DFT results

- monoclinic YPdRuO₅ [C2/m, monoclinic]: r2SCAN atomic volume 14.2 Å³ per atom
- orthorhombic LuCo₂Tl [Pmma, orthorhombic]: PBEsol (remark: the magnetic order is undecided) magnetization M 0.57 Bohr magnetons per atom
- KNa13LaTcSi4O20 [P1]: HSE06 calculated Eg (direct) 1.87 eV, calculated SOC-corrected band gap 1.87 eV
- (110) monoclinic Mo₂B₂O₉ surface [Pm, monoclinic]: r2SCAN (remark: may be polar) γ_surf 0.41 J/m2
- Cu2Sn3SiN4 [R-3m]: r2SCAN+rVV10 atomic volume 14.0 Å³ per atom
- rhombohedral PdGa₂O₃ [R3m, rhombohedral]: r2SCAN density ρ 6.76 g/cm^3, ΔE vs. competing phases 331 meV/atom, cohesive energy (E_coh) 4.46 eV/atom, N(EF) 0.15 per eV per atom
- cubic Mg₃VO₄ [Pm3̄m, cubic]: a learned potential, Reuss's bound at 300 K, on a structure that the potential relaxed and DFT didn't Reuss-averaged bulk modulus BR at 300 K (ML potential) 167.3 GPa
- monoclinic Na₁₅Sn₄ReO₁₈F₂ [P2, monoclinic]: r2SCAN+rVV10 ΔHf -2.04 eV/atom